Calculated properties

(010)-oriented Y6ZnSe5 surface (space group C2/m), 6.1 Å thick film | PET-MAD-S 1.6 (machine-learned potential) | surface energy 1.0 J/m2
Nb6SnS8 (space group P-3), neutral S-site vacancy (6-fold site), supercell size: 30 atoms, reference: pure elements | DFT-r2SCAN | defect formation energy 3.4 eV
(11-20)-oriented Ti4C2AsP surface (space group P-6m2), 6.3 Å thick film | r²SCAN+SOC | surface energy 2.2 J/m2
Nb4CoIr3 (space group Pm) | MACE-MPA-0 (machine-learned potential) | elastic Debye temperature 296.0 K